{"formula": "tetragonal In2AlNAs2", "sg": "I-4m2, tetragonal", "xc": "PET-MAD-S 1.6 (machine-learned potential)", "polycrystalline shear modulus in the Voigt-Reuss-Hill approximation [GPa]": 36.50, "modulus of elasticity (Hill average) [GPa]": 94.92, "C11 [GPa]": 141.8, "C12 [GPa]": 35.43, "C13 [GPa]": 62.20, "C33 [GPa]": 110.2}
{"formula": "wurtzite cadmium(II) telluride", "case": "relaxed from Cmc2_1", "xc": "LDA", "polycrystalline shear modulus in the Voigt-Reuss-Hill approximation [GPa]": 14.78, "modulus of elasticity (Hill average) [GPa]": 40.06, "C11 [GPa]": 66.97, "C12 [GPa]": 38.42, "C13 [GPa]": 31.45, "experiment": "CdTe (F-43m): shear modulus = 14.2 GPa; CdTe (zincblende, F-43m): Young's modulus = 37 GPa"}
{"formula": "monoclinic LaYTaNbO8", "sg": "P2, monoclinic", "xc": "MACE-MPA-0 (machine-learned potential)", "polycrystalline shear modulus in the Voigt-Reuss-Hill approximation [GPa]": 56.80, "modulus of elasticity (Hill average) [GPa]": 148.9, "Poisson's ratio (Voigt–Reuss–Hill average)": 0.311, "polycrystalline longitudinal sound velocity [km s⁻¹]": 5.648, "polycrystalline transverse sound velocity [km s⁻¹]": 2.960, "Debye temperature Θ_D from the average sound velocity [K]": 414.6}
{"formula": "inverse perovskite Ca3SnO", "xc": "MACE-MPA-0 (machine-learned potential)", "polycrystalline shear modulus in the Voigt-Reuss-Hill approximation [GPa]": 44.41, "modulus of elasticity (Hill average) [GPa]": 107.2, "C11 [GPa]": 105.8, "C12 [GPa]": 38.35, "C44 [GPa]": 53.42}
{"formula": "double perovskite cesium sodium yttrium fluoride", "xc": "PBE", "polycrystalline shear modulus in the Voigt-Reuss-Hill approximation [GPa]": 16.57, "modulus of elasticity (Hill average) [GPa]": 42.21, "C11 [GPa]": 49.69, "C12 [GPa]": 21.85, "C44 [GPa]": 18.61}
{"formula": "ZrSiO4", "sg": "F-43m", "xc": "MACE-MPA-0 (machine-learned potential)", "polycrystalline shear modulus in the Voigt-Reuss-Hill approximation [GPa]": 15.52, "modulus of elasticity (Hill average) [GPa]": 44.25, "C11 [GPa]": 113.2, "C12 [GPa]": 92.58, "C44 [GPa]": 20.41, "Poisson's ratio (Voigt–Reuss–Hill average)": 0.426, "experiment": "ZrSiO4 (phase not stated): Poisson's ratio = 0.25 (298 K); ZrSiO4 (zircon, I41/amd): shear modulus = 109 GPa (single crystal, 298 K, isotropic average, nonmetamict), Young's modulus = 165 GPa (ceramic, 298 K)"}
{"formula": "marcasite-type osmium diphosphide", "xc": "PBE", "polycrystalline shear modulus in the Voigt-Reuss-Hill approximation [GPa]": 156.9, "modulus of elasticity (Hill average) [GPa]": 377.6, "Poisson's ratio (Voigt–Reuss–Hill average)": 0.203, "polycrystalline longitudinal sound velocity [km s⁻¹]": 6.719, "polycrystalline transverse sound velocity [km s⁻¹]": 4.101}
{"formula": "monoclinic Li2CoRhO4", "sg": "C2/m, monoclinic", "xc": "PET-OMat-S (machine-learned potential)", "polycrystalline shear modulus in the Voigt-Reuss-Hill approximation [GPa]": 63.24, "modulus of elasticity (Hill average) [GPa]": 162.5}
{"formula": "hexagonal InGaO3", "xc": "r2SCAN", "polycrystalline shear modulus in the Voigt-Reuss-Hill approximation [GPa]": 82.96, "modulus of elasticity (Hill average) [GPa]": 218.3, "Poisson's ratio (Voigt–Reuss–Hill average)": 0.316, "polycrystalline longitudinal sound velocity [km s⁻¹]": 6.777, "polycrystalline transverse sound velocity [km s⁻¹]": 3.516, "Debye temperature Θ_D from the average sound velocity [K]": 518.9}
{"formula": "trigonal Cd2SSe", "sg": "P3m1, trigonal", "xc": "PBEsol", "polycrystalline shear modulus in the Voigt-Reuss-Hill approximation [GPa]": 15.93, "modulus of elasticity (Hill average) [GPa]": 43.68, "C11 [GPa]": 78.96, "C12 [GPa]": 48.09, "C13 [GPa]": 41.22}
{"formula": "B2 ZnTi", "sg": "Pm-3m", "xc": "PET-OMat-S (machine-learned potential)", "polycrystalline shear modulus in the Voigt-Reuss-Hill approximation [GPa]": 50.67, "modulus of elasticity (Hill average) [GPa]": 132.0, "C11 [GPa]": 136.9, "C12 [GPa]": 98.65, "C44 [GPa]": 94.89, "Poisson's ratio (Voigt–Reuss–Hill average)": 0.302}
{"formula": "rhombohedral PbMgSeTe", "sg": "R3m, rhombohedral", "xc": "PET-OMat-S (machine-learned potential)", "polycrystalline shear modulus in the Voigt-Reuss-Hill approximation [GPa]": 22.83, "modulus of elasticity (Hill average) [GPa]": 58.46, "C11 [GPa]": 72.81, "C12 [GPa]": 30.19, "C13 [GPa]": 30.43, "C33 [GPa]": 71.39}
{"formula": "cubic strontium zirconium trioxide", "sg": "Pm-3m, cubic", "xc": "PBEsol", "polycrystalline shear modulus in the Voigt-Reuss-Hill approximation [GPa]": 94.59, "modulus of elasticity (Hill average) [GPa]": 238.2, "C11 [GPa]": 343.9, "C12 [GPa]": 75.26, "C44 [GPa]": 74.58, "experiment": "SrZrO3 (perovskite, Pnma): Young's modulus = 170 GPa"}
{"formula": "monoclinic Ag2AsO3F", "sg": "C2/c, monoclinic", "xc": "PBEsol", "polycrystalline shear modulus in the Voigt-Reuss-Hill approximation [GPa]": 8.45, "modulus of elasticity (Hill average) [GPa]": 23.92}
{"formula": "orthorhombic NiAl5", "sg": "Amm2, orthorhombic", "xc": "EAM (force field)", "remark": "doubtful: it relaxed to a cell whose proportions differ from the given one's by over 8%", "polycrystalline shear modulus in the Voigt-Reuss-Hill approximation [GPa]": 30.74, "modulus of elasticity (Hill average) [GPa]": 82.52}
{"formula": "tetragonal CdHgTe2", "sg": "P-4m2, tetragonal", "xc": "Stillinger-Weber (force field)", "polycrystalline shear modulus in the Voigt-Reuss-Hill approximation [GPa]": 17.07, "modulus of elasticity (Hill average) [GPa]": 45.15, "C11 [GPa]": 67.40, "C12 [GPa]": 26.28, "C13 [GPa]": 33.76, "C33 [GPa]": 59.78}